Calculated properties

r²SCAN predicts that Li<sub>3</sub>Hf<sub>2</sub>TaIr<sub>2</sub>PtGa<sub>2</sub>Si [No. 8] has a shear modulus of 84 GPa and a Young's modulus of 216 GPa.
TASK gives Sc<sub>4</sub>C<sub>3</sub> [No. 220] a calculated excess of the least direct gap over the band gap in TASK of 0.00 eV.
Experiment gives PdS (P42/m) a band gap of 1.6 eV (approximate, n-type). HSE06 predicts that tetragonal palladium(II) sulfide has a calculated band gap of 0.88 eV.
r²SCAN predicts that Al<sub>4</sub>BiSb<sub>3</sub> [No. 160] has an energy of formation of -0.20 eV per atom.
r²SCAN gives the (31-1) surface of U2Re2C3 [C2/m] a work function of 3.11 eV.
r²SCAN gives ordered NiGe<sub>0.25</sub>Si<sub>1.75</sub> [No. 215] a spin polarisation of the current, negative for the minority spin of 0.00 %, a lowest plasma frequency of any direction of 4.75 eV, a highest plasma frequency of any direction of 4.75 eV, a resistivity times mean free path of 15.5 10⁻¹⁶ Ω m², a resistivity times mean free path, along the best axis of 15.5 10⁻¹⁶ Ω m² and a resistivity times mean free path, along the worst axis of 15.5 10⁻¹⁶ Ω m².
r²SCAN gives ordered Mg<sub>0.25</sub>Cd<sub>0.5</sub>Zn<sub>0.25</sub>Sb [No. 4] (temperature: 600, carriers: electrons, doping: 19) a longitudinal modulus, as AMSET was given it of 77 GPa.
vdW-DF-cx gives Pt3Se4 [R-3m] a density of 10.90 g/cm³, an energy above competing phases of 11 meV/atom and a states at Fermi level of 0.33 per eV per atom.
As measured, CaTiO3 (orthorhombic perovskite, Pnma) has a smallest direct gap of 3.5 eV (Gamma-Gamma, approximate). HSE06 gives calcium titanium oxide [No. 148] a calculated least direct gap of 5.43 eV.
r2SCAN+rVV10 gives ordered Mg<sub>0.5</sub>Zn<sub>0.5</sub>As [No. 14] a net moment of 0.00 μB per atom.
r²SCAN gives ordered TlPbZrTa<sub>0.5</sub>Nb<sub>0.5</sub>O<sub>6</sub> [No. 6] a volume of 14.0 Å³ per atom.
r2SCAN+DMFT at 600 K with a fixed double counting gives 9R-barium ruthenate (double counting: fixed, bands: r2scan, kelvin: 600) a resistivity's change with a tenth of the assumed scattering rate of 46 %.
HSE06 predicts that ordered SiTe<sub>0.5</sub>S<sub>0.5</sub> [No. 1] has a calculated least direct gap of 1.08 eV.
perturbation theory (r2SCAN) gives thallium bismuth selenide [No. 166] (temperature: 600, bands: hse06, carriers: electrons, doping: 19) an electronic permittivity, as AMSET was given it of 16.6.
r2SCAN+rVV10 gives KBa<sub>3</sub>Hf<sub>2</sub>Nb<sub>2</sub>O<sub>12</sub> [No. 123] a volume of 13.8 Å³ per atom.
r²SCAN gives the (012) surface of Cs2LiTaO4 [Fddd] a surface energy of 0.25 J/m².